Calculated properties

[r2SCAN+U+rVV10] monoclinic MnVBr4 (P2/m): dNN(V–Br) = 2.65 Å, dNN(Mn–Br) = 2.69 Å
[r2SCAN+rVV10] BaCoP (P4/nmm): dNN(Co–P) = 2.22 Å, dNN(Ba–P) = 3.22 Å
[r2SCAN meta-GGA] rhombohedral IrF3 (R-3c): dNN(Ir–F) = 2.01 Å
[r2SCAN+rVV10] monoclinic Co2PdNb4Se12 (C2/m): dNN(Co–Se) = 2.35 Å, dNN(Pd–Se) = 2.44 Å, dNN(Nb–Se) = 2.52 Å
[r2SCAN+U] orthorhombic VWO4 (Cmmm): dNN(W–O) = 1.90 Å, dNN(V–O) = 1.98 Å
[r2SCAN meta-GGA] cubic perovskite BaMoO3 (Pm-3m): dNN(Mo–O) = 2.03 Å, dNN(Ba–O) = 2.87 Å
[r2SCAN meta-GGA] monoclinic SrAu2(SO4)4 (C2/c): dNN(S–O) = 1.43 Å, dNN(Au–O) = 2.00 Å, dNN(Sr–O) = 2.48 Å
[r2SCAN+rVV10] BiCrS3 (P21/m): dNN(Cr–S) = 2.43 Å, dNN(Bi–S) = 2.61 Å